{"formula": "NiAl", "sg": "Pm-3m", "case": "in shear on (123) along [-1-11], other stresses relaxed", "xc": "r2SCAN", "distance between the Ni-Ni neighbours that the load stretches most (at 0% shear strain) [Å]": 2.860, "distance between the Ni-Ni neighbours that the load stretches most (at 1.4% shear strain) [Å]": 2.885, "distance between the Ni-Ni neighbours that the load stretches most (at 3.5% shear strain) [Å]": 2.923, "distance between the Ni-Ni neighbours that the load stretches most (at 7% shear strain) [Å]": 2.989, "distance between the Ni-Ni neighbours that the load stretches most (at 10.5% shear strain) [Å]": 3.056, "distance between the Ni-Ni neighbours that the load stretches most (at 14% shear strain) [Å]": 3.125}
{"formula": "NiSi (nickel monosilicide)", "sg": "Pnma, No. 62", "case": "structure type MnP, lattice parameters b < a < c, [001] tensile test under uniaxial stress conditions", "xc": "r2SCAN", "distance between the Ni-Ni neighbours that the load stretches most (at 12.5% tensile strain) [Å]": 2.921, "distance between the Ni-Ni neighbours that the load stretches most (at 14% tensile strain) [Å]": 2.983, "distance between the Ni-Ni neighbours that the load stretches most (at 15% tensile strain) [Å]": 3.039, "distance between the Ni-Ni neighbours that the load stretches most (at 15.3% tensile strain) [Å]": 3.065, "distance between the Ni-Ni neighbours that the load stretches most (at 15.6% tensile strain) [Å]": 3.078, "distance between the Ni-Ni neighbours that the load stretches most (at 16.2% tensile strain) [Å]": 3.148}